{"formula": "AlGaIn4P6", "sg": "Cm, monoclinic", "case": "uniaxial strain ε = +1.5% along [100]", "xc": "r2SCAN", "hole mass (harmonic mean over directions) [m_e]": 0.216}
{"formula": "AsFMo", "sg": "R3m, rhombohedral", "case": "uniaxial strain ε = +1.5% along [1-100]", "xc": "LDA", "remark": "doubtful", "hole mass (harmonic mean over directions) [m_e]": 1.635}
{"formula": "AgLi5O2S", "sg": "P4/mmm, tetragonal", "case": "uniaxial strain ε = -0.75% along [100]", "xc": "PBEsol", "hole mass (harmonic mean over directions) [m_e]": 1.118, "energy relative to the unstrained cell [meV/atom]": 0.290, "uniaxial stress, positive in tension [GPa]": -0.702}
{"formula": "GaInO6Y2", "sg": "P-6m2, hexagonal", "xc": "PBEsol", "hole mass (harmonic mean over directions) [m_e]": 1.148}
{"formula": "AlInN2", "sg": "P3m1, trigonal", "xc": "PBE", "hole mass (harmonic mean over directions) [m_e]": 0.496}
{"formula": "ZnCd2WN4", "sg": "Pc", "case": "+1.5% biaxial strain in the (001) plane", "xc": "WC", "hole mass (harmonic mean over directions) [m_e]": 1.257}
{"formula": "Cd3MgO7Zn3", "sg": "Cm, monoclinic", "case": "uniaxial strain ε = -1.6% along [001]", "xc": "PBE", "hole mass (harmonic mean over directions) [m_e]": 0.274, "energy relative to the unstrained cell [meV/atom]": 1.480, "uniaxial stress, positive in tension [GPa]": -1.975}
{"formula": "Hf2O9SnSr3", "sg": "P4/mmm, tetragonal", "xc": "r2SCAN", "hole mass (harmonic mean over directions) [m_e]": 1.366}
{"formula": "TaNbSb2O10", "sg": "Pm", "xc": "GLLB-SC", "hole mass (harmonic mean over directions) [m_e]": 2.691}
{"formula": "Ga2SeS", "sg": "P63mc", "xc": "r2SCAN+D3(BJ)", "hole mass (harmonic mean over directions) [m_e]": 0.403}
{"formula": "β-Ge3N4", "sg": "P6_3/m, hexagonal", "case": "+2% biaxial strain in (0001), no Poisson relaxation", "xc": "r2SCAN+D3(BJ)", "remark": "doubtful", "hole mass (harmonic mean over directions) [m_e]": 3.640}
{"formula": "Na4O4Pb", "sg": "P-1, triclinic", "case": "constrained to the Na4SnO4 lattice", "xc": "PBEsol", "remark": "doubtful", "hole mass (harmonic mean over directions) [m_e]": 1.408}